LaMgAuZn2 in Imm2; DFT-r2SCAN; 5d-projected electron count per La site in the occupied bands: 2.6; La 5d-band center vs. E_F (occupied states): -2.16 eV; 4f-projected electron count per La site in the occupied bands: 0.2; La 4f-band center vs. E_F (occupied states): -1.66 eV; 5d-projected electron count per Au site in the occupied bands: 9.7; Au 5d-band center vs. E_F (occupied states): -5.09 eV
Y2MgIr4Si3 in P-4m2; DFT-r2SCAN; 4d-projected electron count per Y site in the occupied bands: 2.0; Y 4d-band center vs. E_F (occupied states): -3.08 eV; 5d-projected electron count per Ir site in the occupied bands: 8.2; Ir 5d-band center vs. E_F (occupied states): -3.29 eV; 3p-projected electron count per Si site in the occupied bands: 2.9; Si 3p-band center vs. E_F (occupied states): -4.32 eV
BaNiAl6 in P4/mmm; DFT-r2SCAN; 5p-projected electron count per Ba site in the occupied bands: 5.9; Ba 5p-band center vs. E_F (occupied states): -13.19 eV; 3d-projected electron count per Ni site in the occupied bands: 8.9; Ni 3d-band center vs. E_F (occupied states): -2.06 eV; 3p-projected electron count per Al site in the occupied bands: 2.3; Al 3p-band center vs. E_F (occupied states): -2.96 eV
AgMgGe2O6 in C2/c; DFT-r2SCAN; 2p-projected electron count per O site in the occupied bands: 5.1; mean energy of the filled oxygen 2p states measured from the valence band edge: -3.39 eV
Sr2VS4 in Pnma; DFT-r2SCAN; 3d-projected electron count per V site in the occupied bands: 3.7; V 3d-band center vs. E_F (occupied states): -3.29 eV; 3p-projected electron count per S site in the occupied bands: 5.0; S 3p-band center vs. E_F (occupied states): -3.42 eV
BaAg2SiSe2S2 in C2; r2SCAN+rVV10; 4d-projected electron count per Ag site in the occupied bands: 9.8; mean energy of the filled silver 4d states measured from the valence band edge: -4.27 eV; 5p-projected electron count per Ba site in the occupied bands: 6.0; mean energy of the filled barium 5p states measured from the valence band edge: -13.60 eV; 3p-projected electron count per Si site in the occupied bands: 2.2; 4p-projected electron count per Se site in the occupied bands: 4.9
Sr2As2S5 in Pca21; DFT-r2SCAN; 4s-projected electron count per As site in the occupied bands: 1.7; mean energy of the filled arsenic 4s states measured from the valence band edge: -10.68 eV; 4p-projected electron count per As site in the occupied bands: 2.8; 3p-projected electron count per S site in the occupied bands: 4.8; mean energy of the filled sulfur 3p states measured from the valence band edge: -2.46 eV
Ba2Ag4GeBi3 in P-4m2; r2SCAN+rVV10; 5p-projected electron count per Ba site in the occupied bands: 6.0; Ba 5p-band center vs. E_F (occupied states): -13.84 eV; 4d-projected electron count per Ag site in the occupied bands: 9.8; Ag 4d-band center vs. E_F (occupied states): -4.90 eV; 4s-projected electron count per Ge site in the occupied bands: 1.8; Ge 4s-band center vs. E_F (occupied states): -7.94 eV